formula; case; functional; remark; work function of the bare surface [eV]
bare (111)-oriented iridium surface; ordered monolayer of the carboxylic acid C12H22O2 (R-COOH → RCOO* + ½ H2, R = undec-10-enyl), 5.24 molecules per nm², 1 per cell; r²SCAN+rVV10 on rev-vdW-DF2 geometries; not checked against measurements; 5.64